Computed values

With PBE+D3(BJ), we obtain for Br substituting for S (site 2 of 3) in Ga4SeS3 (P3m1) (1 of 12 replaced) a lattice constant a of 3.671 Å, a mean distance from the doped site to its 3 nearest neighbours of 2.695 Å and a change in volume per atom of 1.303 %.

Calculations on C substituting for N (site 2 of 2) in β-Si3N4 (P63/m) (1 of 16 replaced) with r2SCAN yield a lattice constant a of 7.623 Å, a lattice constant c of 2.923 Å, a mean distance from the doped site to its 3 nearest neighbours of 1.802 Å and a change in volume per atom of 1.341 %.